Calculated properties

[HSE06+D3] rock-salt RbF (Fm-3m): highest zone-centre mode frequency (LO/TO splitting included) = 282 1/cm, longitudinal optical phonon frequency at the Γ point = 282 1/cm; vs experiment: zone-centre LO phonon 286 cm⁻¹ (NaCl structure, 80 K, inelastic neutron scattering)
[rVV10] Sr(NO3)2 (Pa-3): ΔH_f = -1.20 eV atom⁻¹; vs experiment: formation enthalpy -233.8 kcal/mol (298 K)